Computed values

DFT (PBEsol) gives MgVF6 [R-3] an energy of formation of -3.1 eV per atom.